At the r2SCAN level, CdPo (Pnnm) shows a formation energy of -0.3 eV per atom.
At the spin-polarised G₀W₀@HSE06 (with PBEsol+U's spin-orbit coupling added) level, CuFe(BO$_3$)$_2$ (R-3, rhombohedral) (start: HSE06) shows a QP band gap E$_g$ (G0W0/HSE06, with SOC) of 2.57 eV, a splitting between majority- and minority-spin CBMs (HSE06-based G0W0, SOC included) of 1.72 eV and a HSE06+G0W0+SOC energy of the lowest empty d level relative to the conduction band minimum of 0.00 eV.
According to r2SCAN+rVV10, CuAuSe (P21) (no spin) has an average volume per atom of 20 Å3/atom.
At the r2SCAN level, Mn2Ir (P4/mmm) shows a largest atom-resolved magnetic moment of 3.91 μ_B, a J$_s$ of 0.00 T, a magnitude of the spin polarisation P at the Fermi energy of 0.00 % and a magnetic energy difference ΔE = E$_{other}$ − E$_{FM}$ (lowest-energy other order) of -273 meV per magnetic atom.
According to r2SCAN+rVV10, SrMo$_6$Se$_6$ (P-1, triclinic) has an average volume per atom of 23 Å3/atom.
According to r2SCAN, BaNi$_2$Fe$_2$N$_4$ (Pm, monoclinic) has a largest atom-resolved magnetic moment of 3.24 μ_B, a J$_s$ of 0.32 T, a magnitude of the spin polarisation P at the Fermi energy of 24 % and a magnetic energy difference ΔE = E$_{other}$ − E$_{FM}$ (lowest-energy other order) of -119 meV per magnetic atom.
At the r2SCAN level, BaTa$_3$Zn$_5$ (P6/mmm, hexagonal) shows a formation energy of -0.1 eV per atom.
According to B3LYP, Ca$_8$Ti$_7$SiO$_{24}$ (P-1, triclinic) has a density ρ of 4.00 g/cm3 and a decomposition energy (negative if stable) of 50 meV per atom.
According to r2SCAN, ZnScN (P4/nmm, tetragonal) has a formation energy of -1.3 eV per atom.
According to r2SCAN, TiGa3Si2 (P6322) has an average volume per atom of 15 Å3/atom.
According to r2SCAN+rVV10, Ta$_2$SiO$_7$ (C2, monoclinic) has a theoretical direct gap E$_g$^dir of 3.91 eV.
According to r2SCAN, ThFe2GeSi (I4mm) has a density ρ of 8.66 g/cm3, an E$_{coh}$ of 5.25 eV per atom and an electronic density of states at the Fermi level N(E$_F$) of 0.426 per eV per atom.
According to r2SCAN+U, by a search for non-collinear orders, LaCu$_3$AlTc$_3$O$_{12}$ (P2$_1$/m, monoclinic) has a M$_{tot}$ (noncollinear) of 1.79 μB per formula unit.
According to r2SCAN+rVV10, SO (R-3) has a theoretical electronic band gap of 1.7 eV.
According to r2SCAN, Mg$_2$SiO$_4$ (Cmc2$_1$, orthorhombic) has a density ρ of 3.85 g/cm3, a decomposition energy (negative if stable) of 208 meV per atom and an E$_{coh}$ of 5.65 eV per atom. Experimentally, Mg2SiO4 (forsterite, Pnma) has a density of 3.22 g/cm³ (specific gravity).
According to r2SCAN, SrCeBiAuO$_6$ (P2/m, monoclinic) has a density ρ of 8.17 g/cm3 and an E$_{coh}$ of 4.97 eV per atom.